First-principles data

o-hafnia [Pca2$_1$, orthorhombic], defect pair of an O vacancy and a substitutional La impurity at the Hf site, most stable geometry for each charge state by HSE06 (remark: the supercell may bias an open shell's anisotropy; not checked against measurements) => ΔE^f (q = 0, hydrostatic, ΔV/V$_0$ = -1.5%) 181 meV, ΔE^f (q = 0, hydrostatic, ΔV/V$_0$ = +1.5%) -183 meV, change in defect formation energy at -2% biaxial strain in the (001) plane for charge state 0 274 meV, change in defect formation energy at +2% biaxial strain in the (001) plane for charge state 0 -310 meV, formation energy change ΔE$_{form}$ of the defect in charge state 0 (uniaxial stress ∥ [100], -1% strain) 50 meV, formation energy change ΔE$_{form}$ of the defect in charge state 0 (uniaxial stress ∥ [100], +1% strain) -52 meV